Calculated properties

- gold antimonide Au₃Sb₂ (space group Ibam, #72): DFT (r2SCAN) Re(ε) at 633 nm -13, dielectric loss factor ε″ at 633 nm wavelength 22
- Bi₂CLa₆N (space group Fm3̄m, #225): r2SCAN+rVV10 Re(ε) at 633 nm 0.28, dielectric loss factor ε″ at 633 nm wavelength 7.0
- barium magnesium zinc antimonide Ba₂MgZnSb₄ (space group I4̄m2, #119): r2SCAN+rVV10 Re(ε) at 633 nm 6.7, dielectric loss factor ε″ at 633 nm wavelength 3.9
- Sc₃Pt₃Al₈ intermetallic (space group C2/m, #12): DFT (r2SCAN) Re(ε) at 633 nm -0.59, dielectric loss factor ε″ at 633 nm wavelength 20